First-principles data

When H atom elimination from GeH(SiH₃) upon gas-phase electron capture to leave the Ge(SiH₃)⁻ anion is calculated with CCSD(T)//ωB97X-D3(BJ) (remark: not checked against measurements), the thermodynamic threshold (T = 0 K) is 1.24 eV.

When the fragmentation of an isolated HfCl₃(OCH₂CF₃) molecule into HfCl₃⁻ and OCH₂CF₃ upon electron attachment is calculated with PBE0-D3(BJ)//ωB97X-D3(BJ) (remark: not checked against measurements), the thermodynamic threshold (T = 0 K) is 4.00 eV.

When the gas-phase dissociative ionization e⁻ + RhCp(chd) → RhCp⁺ + chd + 2 e⁻ (chd: 1,3-cyclohexadiene) is calculated with r²SCAN-D4//ωB97X-D3(BJ) (remark: not checked against measurements), the thermodynamic threshold (T = 0 K) is 10.07 eV.

We ran B2GP-PLYP-D3(BJ)//ωB97X-D3(BJ) on the gas-phase dissociative electron attachment e⁻ + ZrCl4(NHMe2) → ZrCl4⁻ + HNMe2 (remark: not checked against measurements) and found that its thermodynamic threshold (T = 0 K) is -0.36 eV.

When the gas-phase ion-pair formation e⁻ + WOCl4(NHMe2) → WOCl4⁻ + HNMe2⁺ + e⁻ is calculated with r²SCAN-D4//ωB97X-D3(BJ) (remark: not checked against measurements), the thermodynamic threshold (T = 0 K) is 5.57 eV.

We ran r²SCAN-D4//ωB97X-D3(BJ) on the gas-phase dissociative ionization e⁻ + MoF4Cl2 → MoF3Cl2 + F⁺ + 2 e⁻ (remark: not checked against measurements) and found that its thermodynamic threshold (T = 0 K) is 21.21 eV.

We ran PBE0-D3(BJ)//ωB97X-D3(BJ) on the gas-phase ion-pair formation e⁻ + TeMeBr → TeMe⁺ + Br⁻ + e⁻ (remark: not checked against measurements) and found that its thermodynamic threshold (T = 0 K) is 7.27 eV.

When the formation of TaCl₅⁻ and neutral TaCl₅ by DEA to gaseous [TaCl₅]2 is calculated with ωB97M-V//ωB97X-D3(BJ) (remark: not checked against measurements), the thermodynamic threshold (T = 0 K) is -1.98 eV.

We ran B2GP-PLYP-D3(BJ)//ωB97X-D3(BJ) on the gas-phase dissociative ionization e⁻ + SbHMe2 → SbMe2 + H⁺ + 2 e⁻ (remark: not checked against measurements) and found that its thermodynamic threshold (T = 0 K) is 16.30 eV.

We ran B2GP-PLYP-D3(BJ)//ωB97X-D3(BJ) on the electron-induced loss of a singly charged hydrogen cation from gas-phase CHF₂Cl leaving neutral CF₂Cl and 2 free electrons (remark: this method's mean absolute error is over its lab check's limit) and found that its thermodynamic threshold (T = 0 K) is 17.79 eV.

We ran ωB97M-V//ωB97X-D3(BJ) on the gas-phase dissociative ionization e⁻ + AlF3(thf) → AlF3⁺ + THF + 2 e⁻ (thf: tetrahydrofuran) (remark: not checked against measurements) and found that its thermodynamic threshold (T = 0 K) is 15.83 eV.

We ran ωB97M-V//ωB97X-D3(BJ) on the gas-phase dissociative ionization e⁻ + SiCl2(OEt) → SiCl(OEt)⁺ + Cl + 2 e⁻ (remark: not checked against measurements) and found that its thermodynamic threshold (T = 0 K) is 11.58 eV.

When the gas-phase dissociative ionization e⁻ + AlMe(NH2)2 → AlMe(NH2) + NH2⁺ + 2 e⁻ is calculated with CCSD(T)//ωB97X-D3(BJ) (remark: not checked against measurements), the thermodynamic threshold (T = 0 K) is 15.76 eV.

We ran ωB97M-V//ωB97X-D3(BJ) on the gas-phase dissociative electron attachment e⁻ + Ti(GeH3)Cl3 → Ti(GeH3)Cl2⁻ + Cl (remark: not checked against measurements) and found that its thermodynamic threshold (T = 0 K) is 1.65 eV.

We ran B2GP-PLYP-D3(BJ)//ωB97X-D3(BJ) on Cl⁻ production by DEA to gas-phase CuCl(NH₂) with Cu(NH₂) as the neutral fragment (remark: not checked against measurements; the double hybrid and the other functionals disagree) and found that its thermodynamic threshold (T = 0 K) is -0.90 eV.

We ran B2GP-PLYP-D3(BJ)//ωB97X-D3(BJ) on the formation of the CO⁺/PtCl(CO)⁻ ion pair in electron collisions with free PtCl(CO)₂ molecules (remark: not checked against measurements) and found that its thermodynamic threshold (T = 0 K) is 11.30 eV.